Simulation summary

Task: estimate the PBEsol ΔSCF on r2SCAN geometries result for Sb on Ge's site next to a vacancy of O in rutile GeO2 (space group P42/mnm) (charge +1, atom: Ge with 5 O at 1.80 to 1.90 Å, 2.1 Å from the defect) (remark: such values missed their lab check).
Answer: ΔBE(Ge 2p) vs. defect-free bulk 0.32 eV

Task: estimate the HSE06 ΔSCF on r2SCAN geometries result for the Bi_Ge–In_Ge complex in α-germanium (at the measured lattice, charge 0, atom: Ge with 3 Ge at 2.42 to 2.43 Å and 1 In at 2.53 Å, 2.5 Å from the defect) (remark: such values missed their lab check; one k-point can split like atoms by about 0.3 eV).
Answer: ΔBE(Ge 2p) vs. defect-free bulk -0.38 eV

Task: estimate the HSE06 ΔSCF on r2SCAN geometries result for Ge on La's site next to interstitial H in hexagonal La2O3 (space group P-3m1) (charge +2, atom: Ge with 4 O at 1.77 to 1.80 Å, part of the defect) (remark: such values missed their lab check).
Answer: Ge 2p core-level shift with respect to Ge_La in the +1 charge state 0.10 eV

Task: estimate the r2SCAN ΔSCF result for the Ge_Si–P_Si complex in 4H-carborundum (4H polytype, charge +1, on the Si site with 4 C at 1.89 to 1.90 Å and the Si site with 4 C at 1.88 to 1.89 Å, atom: Ge with 4 C at 1.95 to 1.99 Å, part of the defect) (remark: such values missed their lab check).
Answer: Ge 2p core-level shift with respect to Ge_Si in the 0 charge state 0.46 eV, initial-state component of the Ge 2p XPS chemical shift, referenced to germanium substituting for silicon in the 0 charge state 0.46 eV and core-hole screening contribution to the Ge 2p binding-energy shift with respect to substitutional Ge_Si with charge 0 0.00 eV

Q: What does r2SCAN ΔSCF give for Ge on Al's site next to Ge on Al's site in wurtzite AlN (space group P63mc) (charge 0, atom: Ge with 4 N at 1.81 to 1.89 Å, part of the defect) (remark: such values missed their lab check)?
A: The Ge 2p core-level shift with respect to Ge_Al in the +1 charge state is -0.79 eV, the initial-state component of the Ge 2p XPS chemical shift, referenced to germanium substituting for aluminum in the +1 charge state is -0.72 eV and the core-hole screening contribution to the Ge 2p binding-energy shift with respect to substitutional Ge_Al with charge +1 is -0.07 eV.

Task: estimate the r2SCAN ΔSCF result for the Al_Ga–Ge_Ga complex in beta-gallium sesquioxide (space group C2/m) (charge +1, on the Ga site with 6 O at 1.94 to 2.07 Å and the Ga site with 4 O at 1.84 to 1.87 Å, atom: Ge with 4 O at 1.77 to 1.78 Å, part of the defect) (remark: such values missed their lab check).
Answer: Ge 2p core-level shift with respect to Ge_Ga in the +1 charge state 0.00 eV, initial-state component of the Ge 2p XPS chemical shift, referenced to germanium substituting for gallium in the +1 charge state -0.02 eV and core-hole screening contribution to the Ge 2p binding-energy shift with respect to substitutional Ge_Ga with charge +1 0.02 eV